First-principles data

| Crystal | Space group | Case | Functional | Remark | Result |
|---|---|---|---|---|---|
| a single Mn adatom on graphene under 1.5% of biaxial tension | - | - | r²SCAN+rVV10 | - | shortest adatom–C bond length at the global-minimum site 2.50 Å; elevation above the unadsorbed surface's outermost atom at the energetically lowest site 2.03 Å; Bader charge in the ground-state adsorption site 0.67 e; adatom local spin magnetic moment, magnitude, by Hirshfeld analysis at the energetically most favourable site 5.51 μB |
| InP | F-43m | ordered alloy with N on 1 of 8 P sites, neutral In8P7N cell of symmetry F-43m, in shear on (111) along [11-2], other stresses relaxed | HSE06 on r²SCAN geometries | not checked against measurements; earlier instabilities weren't tested | theoretical shear strength estimated at the r2SCAN peak-stress strain 4.68 GPa |
| wurtzite Zn0.67Mg0.33O with Be on 4.17% of the cation sites | - | stress-free, one quasi-random Zn30Mg16Be2O48 cell | r²SCAN+rVV10 | not checked against measurements | √(C33^D/ρ) 6.97 km s⁻¹ |
| pre-reaction complex of the gas-phase protolysis MoCl4 + PH3 → Mo(PH2)Cl3 + HCl | - | triplet | PBE0-D3(BJ)//ωB97X-D3(BJ) | not checked against measurements | H − H(separated reactants) at 298 K -71.9 kJ mol⁻¹ |
| OH-terminated α-cristobalite SiO2(101) with 4.9 single Si-OH groups per nm² | - | band of the antisymmetric C-H stretch of CH3 bonded to Si (6 modes per cell) at the reacting site before the step O-SiMe3* + WF6 → O-WF5* + SiMe3F (earlier: SiMe3(NMe2) binds at O-H and loses NMe2 as HNMe2), 1.6 nm² cell | PBEsol | not checked against measurements | infrared intensity per cell for polarization perpendicular to the surface 7.8 km/mol |
| amorphous InGaO_x (In/Ga = 1/1) | - | O atom (bonded to 1 In and 2 Ga at 1.87 to 2.17 Å), defect-free, quenched sample 7 | HSE06 on r²SCAN geometries | such values missed their lab check; a learned potential made the glass | C_Q (e²qQ/h) of ¹⁷O -4.01 MHz |
| wet-etch step cleaving the Si-H bond of SiH(GeH3)2-H (SiGe cluster model) with HF2⁻ and NH4⁺ in water | - | 3 further explicit waters, etchant at 1 mol/L, its parts already together, associative path | ωB97M-V/SMD//B3LYP-D4 | this method missed its lab check | G(reactant complex) − G(separated reactants) at 25 °C 26.9 kJ mol⁻¹; Gibbs free energy of the first transition state (Si-F bond formation and 2 H transfers) relative to the separated reactants at 25 °C 75.7 kJ mol⁻¹; free energy ΔG of the reaction intermediate referenced to infinitely separated reactants (adduct, 25 °C) 62.0 kJ mol⁻¹; G_rel of the second TS (Si–H bond rupture with H transfer, 25 °C, zero at the isolated reactants) 83.4 kJ mol⁻¹; ΔG(separated reactants → product complex) at 25 °C -44.5 kJ mol⁻¹ |
| rutile germanium dioxide | - | Pt_i | DD-RSH-CAM | a lower state may be missing; spin-orbit coupling matters here, and is left out; less sure for a partly filled d or f shell; a charge may not be stable; the host's gap may be too wide; this method missed its lab check | ε(+4/+3) − Ev 2.53 eV; Ec − ε(+4/+3) 2.67 eV; ε(+3/+2) − Ev 2.53 eV; Ec − ε(+3/+2) 2.66 eV |
| monoclinic gallium oxide | - | Si_Ga-Be_Ga complex, in its lowest form at each charge | DD-r²SCAN | not checked against measurements | relaxation volume of the defect with charge +1, electron chemical potential at the VBM -10.2 Å³; charge-state +1 relaxation volume, Fermi level pinned to the conduction band edge -3.1 Å³ |
| O vacancy decorated with 2 F atoms in the interfacial region of Si4O5N2 on Si(001) | - | 0.6 Å into the Si from interface 2 | r2SCAN | one site in one model; shallow levels aren't counted | stable charge state throughout the Si band gap 0.00 e |
| the reaction CH2CO* → CH2C* + O* on Rh(100) | - | - | RPBE//rev-vdW-DF2 | not checked against measurements | surface reaction energy ΔE, each adsorbate in its own cell 0.13 eV |
| amorphous GaZnO_x (Ga/Zn = 1/1) | - | mean spectrum of 8 random O atoms, defect-free, quenched sample 8, 1 eV broadening, energy scale calibrated to ZnO's measured peak | r²SCAN with a full core hole | not checked against measurements; a learned potential made the glass | O K-edge peak absorption cross section (single peak) 1.26 Mb |
| amorphous GaZnO_x (Ga/Zn = 1/2) | - | nearest metal to an H on metal at interstitial H (charge -1) | HSE06 on r²SCAN geometries | such values missed their lab check; a learned potential made the glass; some sites include a lasting rearrangement of the glass; most sites probably have a lower form | mean absolute ⁶⁷Zn NQCC (C_Q) across 22 sites where that atom is Zn 21.9 MHz; minimum absolute nuclear quadrupole coupling constant C_Q of zinc-67 among 22 sites where that atom is zinc 11.0 MHz; max abs(C_Q) of ⁶⁷Zn over 22 sites where the atom is Zn 38.7 MHz; SD (1σ) of abs(C_Q) for ⁶⁷Zn over 22 Zn sites 7.1 MHz; magnitude of the ⁶⁷Zn quadrupole coupling constant C_Q (e²qQ/h), mean of 19 sites bonded to 3 O and 1 H 22.0 MHz; magnitude of the ⁶⁷Zn quadrupole coupling constant C_Q (e²qQ/h), mean of 3 sites bonded to 4 O and 1 H 21.0 MHz |
| amorphous In-Ga-Zn oxide (In:Ga:Zn = 3:1:2) | - | O atom (bonded to 1 In, 1 Ga and 1 Zn; to 2 In, 1 Ga and 1 Zn without the defect; 2.88 Å from the defect) at an O vacancy (charge 0; the missing O was bonded to 2 In, 1 Ga and 1 Zn; nearest metals In at 1.7 Å, Ga at 1.8 Å, In at 2.7 Å, Zn at 2.7 Å and Ga at 3.6 Å) | r2SCAN | not checked against measurements; a learned potential made the glass; with the core hole its sign may differ | O 1s binding energy shift in the initial-state approximation, relative to the O mean in the pristine film 0.22 eV; initial-state O 1s core-level binding energy shift relative to the same atom in the defect-free structure -0.14 eV |
| SiO2 on (1-100) 4H-SiC | - | Si atom (bonded to 1 H at 1.74 Å and 3 C at 1.81 to 1.86 Å; bonded to the added H; 1.4 Å into the 4H-SiC from the interface) at interstitial H (charge +1; 2.9 Å into the 4H-SiC from the interface) in a stack | HSE06 ΔSCF | atoms' shifts narrowly missed their lab check; one small model of the interface; the frozen core made Si's shifts 12% too large in test molecules | ΔEB(Si 2p) relative to the mean EB inside the 4H-SiC without the defect 1.81 eV |
| β-Si3N4(0001) (NH2: 6.0 nm⁻², NH: 6.0 nm⁻²) | - | band of the Si-N stretch of NH2 bonded to Si (mixed with the motion of the slab's own bonds; the lower in wavenumber of 2 such; one mode per cell) at the reacting site after the step N-H* + Hf(NMe2)4 → N-Hf(NMe2)3* + HNMe2, 1.5 nm² cell | rev-vdW-DF2 | such values missed their lab check in r2SCAN+rVV10; the product may have lower forms; less sure, as it couples to atoms that were held | ν̃_harm 785 cm⁻¹ |
| 4H-silicon carbide | - | Cd_Si, 4H polytype, charge -1, spin 1/2, on the hexagonal site of Si, about C1 symmetry, nucleus: Cd with 4 C at 2.13 to 2.22 Å, part of the defect, 2.22 Å from the atom with the most spin | PBEsol on HSE06 geometries | the isotropic part lacks core polarization | Fermi contact coupling constant of ¹¹¹Cd 112 MHz; axial part (A∥ − a_iso)/2 of the cadmium-111 hyperfine interaction -68.7 MHz |
| monoclinic HfO2 | P21/c | interstitial Ta, in its lowest form at each charge | DD-r²SCAN | not checked against measurements | ε(0/−1) − Ev 5.61 eV; linear pressure coefficient of ε(0/-1) − E_VBM 15 meV/GPa; rate of change with pressure of EC − ET for the (0/-1) level -7 meV/GPa |
| wet-etch cleavage of the Si-C bond of Si(OH)3-C6H5 by OH⁻ in water (cluster stand-in for an as-deposited or plasma-exposed low-k film) | - | 3 further explicit waters, etchant at 1 mol/L, associative path | ωB97M-V/SMD//B3LYP-D4 | this method missed its lab check; the change with temperature is unreliable; B3LYP-D4 and ωB97M-V disagree, so the saddle may be misplaced | Δ‡G at 80 °C (greatest increase from the reactants or any preceding local minimum) 117.5 kJ mol⁻¹; common logarithm of the transition-state theory (TST) rate per bond per second in 1 molar etchant at 80 °C -4.5 |
| gaseous MoBr5 | - | name: molybdenum pentabromide | binary-encounter-Bethe (BEB) theory on Hartree-Fock orbitals with an ωB97M-V threshold | not checked against measurements; its ionization threshold is unsure | total electron-impact ionization cross section at 10 eV 0.0669 Å² |
| nickel atom replacing sulfur in a free-standing 1T-HfS2 monolayer | - | - | HSE06 | a hybrid suits the metal reservoir poorly; a lower bound, as the guest's own compounds aren't counted; not checked against measurements | defect formation energy in the neutral charge state, Hf-rich limit, bulk fcc Ni as the Ni reservoir 1.45 eV; defect formation energy in the neutral charge state, S-rich limit, bulk fcc Ni as the Ni reservoir 4.11 eV |
| ZrSiO4 | I41/amd | F on O's site next to Y on Zr's site, in its lowest form at each charge | HSE06 | the supercell may bias an open shell's anisotropy; not checked against measurements | formation enthalpy change ΔHf of the defect (q = +1, EF = E_VBM) at -1.5% hydrostatic volumetric strain 196 meV; formation enthalpy change ΔHf of the defect (q = +1, EF = E_VBM) at +1.5% hydrostatic volumetric strain -195 meV; formation enthalpy change of the defect in charge state +1 with +2% equibiaxial strain in the (001) plane, Fermi energy at the valence-band edge -290 meV; E_form(ε = -1%) − E_form(ε = 0), uniaxial σ ∥ [100], q = +1, EF = EV, lowest-energy orientation 46 meV; E_form(ε = +1%) − E_form(ε = 0), uniaxial σ ∥ [100], q = +1, EF = EV, lowest-energy orientation -95 meV |
| adlayer of CHC on the Al termination of Ni2Al3(10-11) | - | 1.21 nm² cell | optB88-vdW//rev-vdW-DF2 | not checked against measurements; the surface itself rearranges; at best metastable in rev-vdW-DF2 | E_f per adsorbate at 9.1 nm⁻² (average, referenced to CH4(g) and H2(g)) 3.45 eV; E_f per adsorbate at 10.8 nm⁻² (average, referenced to CH4(g) and H2(g)) 3.72 eV |
| Si0.5Ge0.5(100) in which the dimer Si carries OH and the dimer Ge carries H, alternating sides along the row | - | band of the O-H stretch of weakly hydrogen-bonded OH bonded to Si (2 modes per cell) at the reacting site after the step O-H* + HfCl4 → O-HfCl3* + HCl, 1.2 nm² cell | PBEsol | not checked against measurements; one random arrangement of the alloy; the product may have lower forms; rough, from few k-points | total in-plane IR intensity per cell (both components added) 1300 km/mol |
| gas-phase reaction RuClF4 + HCl → RuCl2F3 + HF | - | - | ωB97X-D3(BJ) | - | ΔrS(298 K, 1 bar) 9.7 J/(mol K); ΣZPE(products) − ΣZPE(reactants) 3.8 kJ mol⁻¹ |
| perfect-lattice fcc Cu | - | pulled normal to (001) at 0 K with the lateral lattice held and no shear, in its smallest cell, which allows no slip, tension positive | r2SCAN | - | σn at ε = 18% 22.1 GPa; σn at ε = 21% 23.9 GPa; σn at ε = 24% 25.3 GPa; σn at ε = 27% 26.3 GPa; σn at ε = 30% 26.8 GPa; σn at ε = 33% 26.9 GPa |
| a 6-layer stack of MoS2 in AbA BcB CaC AbA CaC BcB stacking | - | sites lettered from the bottom, anions in capitals | optB86b-vdW | not checked against measurements | change in average atomic-site electrostatic potential from layer 1 to layer 2 (numbered from the bottom up) -50.2 mV; change in average atomic-site electrostatic potential from layer 2 to layer 3 (numbered from the bottom up) -59.3 mV; change in average atomic-site electrostatic potential from layer 3 to layer 4 (numbered from the bottom up) -57.8 mV; change in average atomic-site electrostatic potential from layer 4 to layer 5 (numbered from the bottom up) 57.7 mV; change in average atomic-site electrostatic potential from layer 5 to layer 6 (numbered from the bottom up) 50.2 mV |
| (110) surface of GaP, otherwise clean | - | reaction C2H5* + H* → C2H6(g) (recombinative desorption) at two top atoms that face each other across a trough (Ga-C2H5 and P-H), 1.25 nm² cell | r²SCAN+rVV10 | - | surface-normal dipole of the simulation cell at the TS minus that of the surface before reaction (positive outwards) 0.13 e Å; outward dipole of the supercell after the reaction and removal of any gaseous by-product, minus that of the pre-reaction surface -0.09 e Å |
| O diffusion along the Σ3 (112)[1-10] symmetric tilt grain boundary in bcc Ta | - | - | r2SCAN | this method missed its lab check | energy penalty for substitutional occupancy by O relative to its most stable state there 2.26 eV; ΔE(O_i) relative to the most stable O state there 0.00 eV |
| GaN(10-10) surface with every topmost Ga capped by one NH2 and every topmost N by one H | - | Hf atom (in C6H18HfN3; bonded to 3 N, and to 2 N of the surface) of the adsorbed product of the step N-H* + Hf(NMe2)4 → N-Hf(NMe2)3* + HNMe2, coverage 1.01 per nm² | r²SCAN+rVV10 | the product may have lower forms | length of the shortest hafnium–nitrogen bond 2.05 Å; length of the longest hafnium–nitrogen bond 2.12 Å; shortest Hf(adsorbate)–N(surface) bond length 2.09 Å; longest Hf–N bond length to the surface 2.40 Å; height h above the top non-H atom of the adsorbate-free slab 1.6 Å |
| diamond cubic Si | Fd-3m | Al on Si's site next to Pt on Si's site, in its lowest form at each charge | r2SCAN | - | minimum principal component of the elastic dipole tensor for q = 0 (positive = expansive) -2.0 eV; P2 (q = 0), elastic dipole tensor eigenvalue with P1 ≤ P2 ≤ P3 (positive for expansion) 0.0 eV; largest eigenvalue of the defect force-dipole tensor at charge 0 (positive when the defect expands the lattice) 8.0 eV |
| diamond-cubic germanium | - | Ru_Ge, at the measured lattice, charge -1, spin 1/2, about C3v symmetry, nucleus: Ge with 4 Ge at 2.45 Å, 4.08 Å from the atom with the most spin, mean of 3 alike | HSE06 | sensitive to the k-mesh | Voronoi spin population of the atom 0.035 electrons; s contribution to the site's PAW-sphere spin magnetisation 0.011 electrons; integrated p spin density inside the atomic PAW sphere 0.011 electrons; d-projected spin magnetization within the atom's PAW sphere 0.001 electrons |